Simulation summary

At2Cs2KNaO (Immm) by hybrid DFT (HSE06) (remark: doubtful: the cell and its end members may not have kept one structure) => Cs2Na2OAt2–Cs2K2OAt2 mixing energy (I4/mmm endmembers as reference) -4.468 meV atom⁻¹